Computed values

Calculations on gaseous Cr(CO)6 with PBE0-D3(BJ) yield a molecular dipole of 0.00 D, a highest occupied molecular orbital (HOMO) energy of -7.42 eV, a computed HOMO–LUMO gap of 6.05 eV, a zero-point energy (ZPE) of 136.6 kJ/mol, a standard absolute molar entropy, 298 K of 455 J/(mol K) and a harmonic wavenumber of the strongest infrared band of 2100 cm⁻¹.

With PBE0-D3(BJ), we obtain for gaseous PFCl2 a molecular dipole of 0.70 D, a highest occupied molecular orbital (HOMO) energy of -8.47 eV, a computed HOMO–LUMO gap of 7.13 eV, a zero-point energy (ZPE) of 16.0 kJ/mol, a standard absolute molar entropy, 298 K of 309 J/(mol K) and a harmonic wavenumber of the strongest infrared band of 516 cm⁻¹.

Calculations on gaseous InCl3(NH2Me) with PBE0-D3(BJ) yield a molecular dipole of 6.14 D, a highest occupied molecular orbital (HOMO) energy of -8.69 eV, a computed HOMO–LUMO gap of 7.00 eV, a zero-point energy (ZPE) of 186.6 kJ/mol, a standard absolute molar entropy, 298 K of 429 J/(mol K) and a harmonic wavenumber of the strongest infrared band of 369 cm⁻¹.

With ωB97M-V without VV10//ωB97X-D3(BJ), we obtain for gaseous Si(allyl)F3 (name: (allyl)trifluorosilane) a μ_tot of 2.24 D.

Calculations on gaseous Yb(C5H5)3 (from the crystal with space group P212121, 4 formula units per primitive cell) with rev-vdW-DF2 yield a total dipole moment μ_tot of 0.04 D, a lowest harmonic frequency of 50 cm⁻¹ and an average length of the Yb–C bonds of 2.638 Å.

With ωB97M-V without VV10//ωB97X-D3(BJ), we obtain for gaseous SiH2ClBr (name: bromochlorosilane) a μ_tot of 1.13 D and an average static electronic dipole polarizability of 9.15 Å^3.

With ωB97X-D3(BJ), we obtain for gaseous SiBr3NHNH2 a μ_tot of 1.01 D.

With PBE0-D3(BJ), we obtain for gaseous AlMe(NMe2)2 a molecular dipole of 0.15 D, a highest occupied molecular orbital (HOMO) energy of -5.84 eV, a computed HOMO–LUMO gap of 5.51 eV, a zero-point energy (ZPE) of 526.2 kJ/mol, a standard absolute molar entropy, 298 K of 458 J/(mol K) and a harmonic wavenumber of the strongest infrared band of 2969 cm⁻¹.

With ωB97X-D3(BJ), we obtain for gaseous Al(C2H5)2(acac) (acac: acetylacetonate) a μ_tot of 4.34 D.

Calculations on gaseous PtCl2(PMe3)2 with PBE0-D3(BJ) yield a molecular dipole of 0.01 D, a highest occupied molecular orbital (HOMO) energy of -6.09 eV, a computed HOMO–LUMO gap of 5.33 eV, a zero-point energy (ZPE) of 611.0 kJ/mol, a standard absolute molar entropy, 298 K of 583 J/(mol K) and a harmonic wavenumber of the strongest infrared band of 967 cm⁻¹.

With scalar-relativistic r2SCAN, we obtain for the isolated neutral Ag–La diatomic system (lowest-lying state found, taken as positive with the positive pole at La) a dipole moment at R = 1.4 Å of 6.96 D, a dipole moment at R = 1.5 Å of 7.14 D, a dipole moment at R = 1.6 Å of 7.09 D, a dipole moment at R = 1.8 Å of 6.64 D, a dipole moment at R = 2 Å of 5.97 D and a dipole moment at R = 2.2 Å of 3.83 D.

Calculations on gaseous SiCl3(OSiH3) (name: trichloro(siloxy)silane) with ωB97M-V without VV10//ωB97X-D3(BJ) yield a μ_tot of 1.38 D.

Calculations on gaseous InBr3(NMe3) with PBE0-D3(BJ) yield a molecular dipole of 6.13 D, a highest occupied molecular orbital (HOMO) energy of -8.01 eV, a computed HOMO–LUMO gap of 6.21 eV, a zero-point energy (ZPE) of 330.6 kJ/mol, a standard absolute molar entropy, 298 K of 482 J/(mol K) and a harmonic wavenumber of the strongest infrared band of 3035 cm⁻¹.

With ωB97X-D3(BJ), we obtain for gaseous Mo(SiClF2)Cl4 a μ_tot of 0.93 D.

Calculations on gaseous SnH2(CO) with PBE0-D3(BJ) yield a molecular dipole of 0.92 D, a highest occupied molecular orbital (HOMO) energy of -6.57 eV, a computed HOMO–LUMO gap of 4.76 eV, a zero-point energy (ZPE) of 48.2 kJ/mol, a standard absolute molar entropy, 298 K of 306 J/(mol K) and a harmonic wavenumber of the strongest infrared band of 1719 cm⁻¹.

With PBE0-D3(BJ), we obtain for gaseous BMe2F a molecular dipole of 1.40 D, a highest occupied molecular orbital (HOMO) energy of -8.70 eV, a computed HOMO–LUMO gap of 8.48 eV, a zero-point energy (ZPE) of 208.5 kJ/mol, a standard absolute molar entropy, 298 K of 305 J/(mol K) and a harmonic wavenumber of the strongest infrared band of 1349 cm⁻¹.

With PBE0-D3(BJ), we obtain for gaseous WF5(NiPr2) a molecular dipole of 6.11 D, a highest occupied molecular orbital (HOMO) energy of -8.03 eV, a computed HOMO–LUMO gap of 4.45 eV, a zero-point energy (ZPE) of 546.5 kJ/mol, a standard absolute molar entropy, 298 K of 541 J/(mol K) and a harmonic wavenumber of the strongest infrared band of 674 cm⁻¹.

With PBE0-D3(BJ), we obtain for gaseous NbF4Cl a molecular dipole of 0.84 D, a highest occupied molecular orbital (HOMO) energy of -10.54 eV, a computed HOMO–LUMO gap of 6.91 eV, a zero-point energy (ZPE) of 27.4 kJ/mol, a standard absolute molar entropy, 298 K of 364 J/(mol K) and a harmonic wavenumber of the strongest infrared band of 700 cm⁻¹.

Calculations on the isolated neutral N–Kr diatomic system (lowest-lying state found, taken as positive with the positive pole at Kr) with scalar-relativistic r2SCAN yield a dipole moment at R = 0.125 Å of 0.08 D, a dipole moment at R = 0.15 Å of -0.11 D, a dipole moment at R = 0.2 Å of -0.28 D, a dipole moment at R = 0.25 Å of -0.24 D, a dipole moment at R = 0.3 Å of -0.96 D and a dipole moment at R = 0.35 Å of -0.33 D.

With scalar-relativistic r2SCAN, we obtain for the isolated neutral Na–Cu diatomic system (lowest-lying state found, taken as positive with the positive pole at Cu) a dipole moment at R = 1.6 Å of -4.00 D, a dipole moment at R = 1.8 Å of -4.29 D, a dipole moment at R = 2 Å of -4.62 D and a dipole moment at R = 2.2 Å of -4.99 D.

With PBE0-D3(BJ), we obtain for gaseous SeMe(OH) a molecular dipole of 1.91 D, a highest occupied molecular orbital (HOMO) energy of -6.33 eV, a computed HOMO–LUMO gap of 5.40 eV, a zero-point energy (ZPE) of 133.9 kJ/mol, a standard absolute molar entropy, 298 K of 303 J/(mol K) and a harmonic wavenumber of the strongest infrared band of 359 cm⁻¹.

Calculations on gaseous Ga(tfac) (tfac: trifluoroacetylacetonato) with PBE0-D3(BJ) yield a molecular dipole of 3.24 D, a highest occupied molecular orbital (HOMO) energy of -7.09 eV, a computed HOMO–LUMO gap of 4.91 eV, a zero-point energy (ZPE) of 234.4 kJ/mol, a standard absolute molar entropy, 298 K of 447 J/(mol K) and a harmonic wavenumber of the strongest infrared band of 1675 cm⁻¹.

Calculations on gaseous Cu(C5H2F7N2)2 (C5H2F7N2 has SMILES N=C(C(F)=C([NH-])C(F)(F)F)C(F)(F)F) (from the crystal with space group P21/c, 2 formula units per primitive cell) with rev-vdW-DF2 yield a total dipole moment μ_tot of 0.00 D, a lowest harmonic frequency of 16 cm⁻¹ and an average length of the Cu–N bonds of 1.942 Å.

With ωB97X-D3(BJ), we obtain for gaseous Ga(CH3)2I a μ_tot of 2.83 D.